Ge1 O6 Sb2 (space group R3, no. 146), fixed SnSb2O6 cell
functional: DFT-PBEsol
shear modulus (VRH average): 29.24 GPa
polycrystalline Young's modulus (Hill): 70.46 GPa
elastic stiffness constant C11: 73.48 GPa
elastic stiffness constant C12: 36.96 GPa
elastic stiffness constant C13: -7.84 GPa

Au1 O2 P1 (space group R-3m, no. 166)
functional: PET-OMat-S (machine-learned potential)
shear modulus (VRH average): 29.01 GPa
polycrystalline Young's modulus (Hill): 80.12 GPa
elastic stiffness constant C11: 131.2 GPa
elastic stiffness constant C12: 68.21 GPa
elastic stiffness constant C13: 113.9 GPa
elastic stiffness constant C33: 278.3 GPa

Cd1 Mn1 S1 Se1 (space group Cm, no. 8)
functional: PET-OMat-S (machine-learned potential)
remark: doubtful
shear modulus (VRH average): 13.99 GPa
polycrystalline Young's modulus (Hill): 38.39 GPa
Poisson's ratio (Voigt–Reuss–Hill average): 0.372
polycrystalline P-wave velocity: 3.931 km/s
isotropic aggregate VS: 1.772 km/s
Debye temperature from elastic wave velocities: 201.0 K

ordered InP0.5Sb0.5 (space group P3m1, no. 156)
functional: DFT-PBE
remark: doubtful
shear modulus (VRH average): 21.92 GPa
polycrystalline Young's modulus (Hill): 56.50 GPa
elastic stiffness constant C11: 74.43 GPa
elastic stiffness constant C12: 33.25 GPa
elastic stiffness constant C13: 23.27 GPa
elastic stiffness constant C33: 93.20 GPa